First-principles data

compound & space group & system & functional & remark & result & expt. \\
\hline
Ta$_{3}$Al & Cmcm & (010) surface, 9.5 Å thick film & DFT-PBEsol & - & near-Fermi-level density of states (DOS, window half-width ≈ 0.2 eV) 0.916 states/eV per atom & - \\
MgRu2Sn2 & P4/mbm & neutral Sn interstitial, 30-atom cell & DFT-PBEsol & - & near-Fermi-level density of states (DOS, window half-width ≈ 0.4 eV) 0.469 states/eV per atom & - \\
TiMnRuSn & F$\bar{4}$3m & - & DFT-PBEsol & - & θ$_{D}$^el 440.0 K & - \\
ZnS & P3m1 & Ti substituting for Zn (site 3 of 8), 1 in 24 & DFT-HSE06 & doubtful & computed width of the largest electronic gap close to E$_{F}$ 1.547 eV & undoped ZnS (zincblende, F-43m): band gap 3.68 eV (300 K) \\